tetragonal BaFe₂SnO₆ (space group P4/mmm, #123) by rSCAN → magnetization M 0.8 Bohr magnetons per atom
tetragonal Co₂NiGeSi₂ (space group P4/mmm, #123) by DFT (PBEsol) → magnetization M 0.1 Bohr magnetons per atom
PtRhCo8 (space group P4/m), +3% biaxial strain in the (001) plane by DFT (PBEsol) → magnetization M 1.5 Bohr magnetons per atom
BaCaRuInO6 (space group F-43m) by r2SCAN meta-GGA (remark: not the ground state) → magnetization M 0.3 Bohr magnetons per atom
tetragonal Mn₃GeTe₄ (space group I4̄2m, #121), in the unit cell of Cu₃GeTe₄ by HSE06 hybrid DFT → magnetization M 1.8 Bohr magnetons per atom
tetragonal V₅CuFe₄ (space group P4/mmm, #123) by AM05 → magnetization M 0.1 Bohr magnetons per atom
Co2Ni3 (space group I4/mmm) by WC → magnetization M 1.1 Bohr magnetons per atom
monoclinic Ca₂RuTaO₆ (space group C2/m, #12) by MS-PBEl → magnetization M 0.1 Bohr magnetons per atom
hexagonal CuCo₅Ge₃ (space group P6₃/mcm, #193) by r2SCAN-L → magnetization M 0.3 Bohr magnetons per atom
tetragonal Fe₂C (space group I4/mcm, #140), at 4 GPa by DFT (PBEsol) → magnetization M 1.0 Bohr magnetons per atom; vs experiment: Fe2C (ε) at ambient pressure: saturation moment per atom = 1.15 μB
trigonal Fe₇Ni₂ (space group P3̄m1, #164) by HSE06 hybrid DFT → magnetization M 2.5 Bohr magnetons per atom
tetragonal Nb₂FeIr (space group P4/mmm, #123), in the unit cell of Hf₂FeIr by r2SCAN meta-GGA → magnetization M 0.5 Bohr magnetons per atom
orthorhombic Ce₂MnCuSi₄ (space group Amm2, #38) by r2SCAN meta-GGA → magnetization M 0.3 Bohr magnetons per atom
orthorhombic MoRh₂Co (space group Cmcm, #63) by AM05 (remark: doubtful) → magnetization M 0.0 Bohr magnetons per atom
tetragonal EuCu₂Si₂ (space group I4/mmm, #139), at 8 GPa by rMS-RPBEl → magnetization M 1.3 Bohr magnetons per atom
MgMnSi (space group P4/nmm), +2.4% uniaxial strain along [001], other dimensions held by DFT (PBEsol) → magnetization M 0.6 Bohr magnetons per atom